At the r2SCAN+rVV10 level, Sc2S3 in P21/m shows a volume of 21.1 Å³ per atom.
According to r2SCAN, YZrPt2 in Amm2 has a volume of 20.4 Å³ per atom.
According to r2SCAN+U, CrNiY$_{2}$O$_{6}$ in P2$_{1}$/c, No. 14 has a volume of 10.9 Å³ per atom.
According to r2SCAN+rVV10, ordered CdSiSb$_{0.5}$As$_{1.5}$ in C2, No. 5 has a volume of 25.1 Å³ per atom.